Computed values

With r²SCAN + spin-orbit coupling, we obtain for electrons in ZrS2 (zirconium(IV) sulfide) (R-3m, rhombohedral) (remark: The undoped crystal's own electrons and holes change the coefficient by 10 μV/K or more up to 10¹⁸ per cm³ at 900 K, and the second set's often at heavier doping and lower temperature too. Those values hang on the gap, and on giving electrons and holes the same relaxation time. r2SCAN usually makes a gap too narrow. HSE06 gives these bands a gap of 1.58 eV) a Seebeck coefficient at 600 K (doping 1e+18 per cm³) of -637 μV/K, a Seebeck coefficient at 600 K (doping 1e+19 per cm³) of -440 μV/K, a Seebeck coefficient at 600 K (doping 1e+20 per cm³) of -247 μV/K and a Seebeck coefficient at 600 K (doping 1e+21 per cm³) of -93 μV/K.
With r²SCAN + spin-orbit coupling, we obtain for electrons in ordered Mg0.5Cd0.5Se (R3m, rhombohedral) a Seebeck coefficient at 600 K (doping 1e+18 per cm³) of -351 μV/K, a Seebeck coefficient at 600 K (doping 1e+19 per cm³) of -168 μV/K and a Seebeck coefficient at 600 K (doping 1e+20 per cm³) of -52 μV/K.
Calculations on electrons in Mg2SnO4 (magnesium orthostannate) (P4122, tetragonal) with r²SCAN + spin-orbit coupling yield a Seebeck coefficient at 600 K (doping 1e+18 per cm³) of -448 μV/K, a Seebeck coefficient at 600 K (doping 1e+19 per cm³) of -254 μV/K and a Seebeck coefficient at 600 K (doping 1e+20 per cm³) of -94 μV/K.
Calculations on holes in dolomite calcium magnesium carbonate with r²SCAN + spin-orbit coupling (remark: The holes are so heavy that they may hop rather than move in bands, which the calculation assumes) yield a Seebeck coefficient at 600 K (doping 1e+18 per cm³) of 882 μV/K, a Seebeck coefficient at 600 K (doping 1e+19 per cm³) of 683 μV/K, a Seebeck coefficient at 600 K (doping 1e+20 per cm³) of 485 μV/K and a Seebeck coefficient at 600 K (doping 1e+21 per cm³) of 285 μV/K.
With HSE, we obtain for holes in scheelite-type praseodymium(III) arsenate a Seebeck coefficient at 600 K (doping 1e+18 per cm³) of 850 μV/K, a Seebeck coefficient at 600 K (doping 1e+19 per cm³) of 651 μV/K, a Seebeck coefficient at 600 K (doping 1e+20 per cm³) of 453 μV/K and a Seebeck coefficient at 600 K (doping 1e+21 per cm³) of 258 μV/K.
With HSE06 + spin-orbit coupling, we obtain for electrons in La2GeI2 (P-3m1, trigonal) a Seebeck coefficient at 600 K (doping 1e+18 per cm³) of -500 μV/K, a Seebeck coefficient at 600 K (doping 1e+19 per cm³) of -403 μV/K, a Seebeck coefficient at 600 K (doping 1e+20 per cm³) of -215 μV/K and a Seebeck coefficient at 600 K (doping 1e+21 per cm³) of -62 μV/K.
Calculations on holes in Hg2ZnTe3 (Cc, monoclinic) with r²SCAN + spin-orbit coupling (remark: The undoped crystal's own electrons and holes change the coefficient by 10 μV/K or more up to 10¹⁹ per cm³ at 300 K, up to 10¹⁹ at 600 K and up to 10²⁰ at 900 K, and the second set's often at heavier doping and lower temperature too. Those values, of which some even have their sign reversed, hang on the gap, and on giving electrons and holes the same relaxation time. r2SCAN usually makes a gap too narrow. HSE06 gives these bands a gap of 0.38 eV) yield a Seebeck coefficient at 600 K (doping 1e+18 per cm³) of -45 μV/K, a Seebeck coefficient at 600 K (doping 1e+19 per cm³) of 154 μV/K, a Seebeck coefficient at 600 K (doping 1e+20 per cm³) of 156 μV/K and a Seebeck coefficient at 600 K (doping 1e+21 per cm³) of 54 μV/K.
Calculations on electrons in Rb2AgPS4 (P-1, triclinic) with r²SCAN + spin-orbit coupling yield a Seebeck coefficient at 600 K (doping 1e+18 per cm³) of -667 μV/K, a Seebeck coefficient at 600 K (doping 1e+19 per cm³) of -469 μV/K, a Seebeck coefficient at 600 K (doping 1e+20 per cm³) of -273 μV/K and a Seebeck coefficient at 600 K (doping 1e+21 per cm³) of -96 μV/K.
Calculations on holes in PtSnS4 (C2/m) with r²SCAN + spin-orbit coupling yield a Seebeck coefficient at 600 K (doping 1e+18 per cm³) of 649 μV/K, a Seebeck coefficient at 600 K (doping 1e+19 per cm³) of 451 μV/K, a Seebeck coefficient at 600 K (doping 1e+20 per cm³) of 256 μV/K and a Seebeck coefficient at 600 K (doping 1e+21 per cm³) of 88 μV/K.
Calculations on holes in Hg4TeSe2S (I-42m, tetragonal) with r²SCAN + spin-orbit coupling (remark: The undoped crystal's own electrons and holes change the coefficient by 10 μV/K or more up to 10¹⁹ per cm³ at 300 K, up to 10²⁰ at 600 K and up to 10²⁰ at 900 K, and the second set's often at heavier doping and lower temperature too. Those values, of which some even have their sign reversed, hang on the gap, and on giving electrons and holes the same relaxation time. r2SCAN usually makes a gap too narrow. HSE06 gives these bands a gap of 0.03 eV) yield a Seebeck coefficient at 600 K (doping 1e+18 per cm³) of -49 μV/K, a Seebeck coefficient at 600 K (doping 1e+19 per cm³) of 3 μV/K, a Seebeck coefficient at 600 K (doping 1e+20 per cm³) of 174 μV/K and a Seebeck coefficient at 600 K (doping 1e+21 per cm³) of 87 μV/K.
Calculations on holes in ScAlO3 (scandium aluminate) (R-3, rhombohedral) with r²SCAN + spin-orbit coupling yield a Seebeck coefficient at 600 K (doping 1e+18 per cm³) of 878 μV/K, a Seebeck coefficient at 600 K (doping 1e+19 per cm³) of 679 μV/K, a Seebeck coefficient at 600 K (doping 1e+20 per cm³) of 481 μV/K and a Seebeck coefficient at 600 K (doping 1e+21 per cm³) of 284 μV/K.
Calculations on electrons in rhombohedral boron monosulfide with r²SCAN + spin-orbit coupling yield a Seebeck coefficient at 600 K (doping 1e+18 per cm³) of -729 μV/K, a Seebeck coefficient at 600 K (doping 1e+19 per cm³) of -531 μV/K, a Seebeck coefficient at 600 K (doping 1e+20 per cm³) of -334 μV/K and a Seebeck coefficient at 600 K (doping 1e+21 per cm³) of -144 μV/K.